Calculated properties

According to r2SCAN+rVV10, Mg2(CN2)Cl2 in P-3m1 has a hole self-trapping energy of 0.56 eV and a self-trapped hole level depth of 1.45 eV.

According to r2SCAN+D4, ThTeO4 in P21/c has a net magnetization of 0.00 μB/atom.

According to r2SCAN meta-GGA, the (001) surface of Ta4Si5As3 in P4mm (remark: on the second side of (001), nearest to As and Ta) has a r2SCAN H2(g) dissociative chemisorption barrier of 1.03 eV, a H2 dissociation TS energy (r2SCAN) of 1.03 eV and a final-state energy for H2 dissociation onto adjacent sites (r2SCAN) of 0.25 eV.

At the r2SCAN meta-GGA level, Si: the Si(001) surface with 1 N and 3 O added, structure b836eb shows an E − E_start of -5.03 eV.